Computed values

Task: estimate the r2SCAN+rVV10//rev-vdW-DF2 result for the reaction RhO(hfac)* → Rh(hfac)* + O* on the rhodium (100) surface (hfac: hexafluoroacetylacetonate) (remark: this method puts whole depositions too far uphill; a bond is so stretched that an adsorbate may be little more than its pieces).
Answer: surface reaction energy ΔE, each adsorbate in its own cell 0.19 eV